## monoclinic HgCu2SiSe2Te2 in C2
hybrid DFT (HSE06) results
computed width of the largest electronic gap close to EF: 0.864 eV
computed gap between the highest occupied and lowest unoccupied levels: 0.864 eV

## cubic FeMg3O4 in Pm-3m
RPA@r2SCAN results
ΔE_mix vs. Fm-3m FeO and Fm-3m MgO: 46.87 meV/atom